- aqueous HO₂⁻ etching of the Ta-N bond in TaO(OH)₂-NHTaO(OH)₂, the O-O bond of the etchant unbroken (cluster model of oxidised TaN_x surfaces), 3 additional explicit H₂O, etchant at 1 mol L⁻¹, path starting with binding of the new group at the metal center: ωB97M-V/SMD//B3LYP-D4 (remark: this method missed its lab check; includes the metal's uptake of water; the metal may hold too few waters; forms with a further bridge, which can be much lower, were left out) electronic energy of the first transition state relative to the separated reactants (Ta-O forms) -234.6 kJ/mol, electronic energy of the first intermediate relative to the separated reactants (with the bond whole and a new group other than water on the metal) -254.3 kJ/mol, electronic energy of the second transition state relative to the separated reactants (H transfer) -242.2 kJ/mol, electronic energy of the second intermediate relative to the separated reactants (with the bond whole and a new group other than water on the metal) -272.8 kJ/mol, electronic energy of the third transition state relative to the separated reactants (H transfer) -272.2 kJ/mol